Computed values

1. ordered Ge₁.₅Si₁.₅N₄ [R3], (0001) in-plane biaxial strain of +1.5%: DD-r2SCANH computed band gap 4.77 eV
2. ZnPdZr₂ [Fm3̄m]: WC computed band gap 0.00 eV
3. YGeTaO₆ [P312], (0001) in-plane biaxial strain of -3%: DD-r2SCANH computed band gap 6.45 eV
4. Al₆CuRu₂ [C2/m], Immm atomic arrangement: OFR2 computed band gap 0.00 eV
5. Ga2S3 [I41md]: PBE0 computed band gap 4.40 eV [measured: Ga2S3 (Cc): band gap 2.8 eV]
6. In₂B₂PSb₃ [P4̄m2]: LDA computed band gap 0.00 eV
7. Ga₈Pt₆Si [R3̄]: r2SCAN+rVV10 computed band gap 0.00 eV
8. Bi₂AcLi₃ [P3̄m1]: HSE computed band gap 0.55 eV
9. Sn₃InMg₄Ba₂ [P4̄m2]: MGGAC computed band gap 0.00 eV
10. SnCdPb₃Te₅ [R3m], (0001) in-plane biaxial strain of +1.6%: r²SCAN computed band gap 0.67 eV
11. CoTiSi [P6̄2m]: GGA-PBEsol computed band gap 0.00 eV
12. TiNb2Ge2 [P4/mbm], on the lattice of TiNb2Si2: MS-B86bl computed band gap 0.00 eV
13. Al₂GaCo [Cmcm]: HSE computed band gap 0.00 eV
14. BiTlSTe [R3m], using the KBiSTe cell parameters: ωB97X computed band gap 4.71 eV
15. ZnCu₂Sc₃ [P4/mmm]: GGA-PBEsol computed band gap 0.00 eV
16. VLaSe₄ [I4₁/a]: HSE computed band gap 1.18 eV